α-cristobalite SiO2(101) slab with single (Q3) silanols at a coverage of 4.9 nm⁻², S atom (bonded to O and Si of the surface) of reacted atomic S (turned into HOS (with OH from the slab, on Si)), adsorbed at an areal density of 0.61/nm² by r²SCAN ΔSCF on r²SCAN+rVV10 geometries (remark: not checked against measurements; other products may be lower) => core-level S 2p3/2 binding-energy shift (relative to S bonded to 2 H in gaseous H2S) -0.65 eV, initial-state part of the S 2p3/2 shift (relative to S bonded to 2 H in gaseous H2S) 0.94 eV, final-state (screening) part of the S 2p3/2 shift (relative to S bonded to 2 H in gaseous H2S) -1.59 eV
adsorbate-free Mo (110) facet, S atom (bonded to 4 Mo of the surface) of reacted COS (split into CO (on Mo) and S (on Mo)), adsorbed at an areal density of 0.89/nm² by PBEsol ΔSCF on r²SCAN+rVV10 geometries (remark: not checked against measurements; other products may be lower) => core-level S 2p3/2 binding-energy shift (relative to S bonded to C in gaseous COS, after adding the adsorbate-free surface's work function) -4.16 eV